First-principles data

Ag2CoF6Mg in P21/c; HSE06; theoretical bandgap: 3.24 eV
SbF5 (antimony pentafluoride) in C2/c; r2SCAN+rVV10; theoretical bandgap: 4.81 eV
Co5NiTe8 in F-43m; HSE06; theoretical bandgap: 0.00 eV
Cd(CH4N2S)2(SCN)2·2H2O in P-1; HSE06; theoretical bandgap: 4.73 eV
TlSrF5 in C2/c; r2SCAN; theoretical bandgap: 3.56 eV
AlNi4Si2 in P21/m; r2SCAN; theoretical bandgap: 0.00 eV
Cl2EuF2Sr in P4mm; HSE06; theoretical bandgap: 3.36 eV
O12RhSc6 in R-3; HSE06; theoretical bandgap: 1.42 eV
Bi2LiMnO6 in R3; HSE06; theoretical bandgap: 1.31 eV
Ba2Al4Ge3Si in P-4m2; HSE06; theoretical bandgap: 0.00 eV
In2Pd9Pt in P4/mmm; r2SCAN; theoretical bandgap: 0.00 eV
CeHg2 in P6/mmm; r2SCAN; theoretical bandgap: 0.00 eV
NiPdTi4 in P4/mmm; r2SCAN; theoretical bandgap: 0.00 eV
SSnY2 in R3m; HSE06; theoretical bandgap: 0.00 eV
Au6BaSi2 in P4/mmm; HSE06; theoretical bandgap: 0.00 eV
L21 Co2GaTa; r2SCAN; theoretical bandgap: 0.00 eV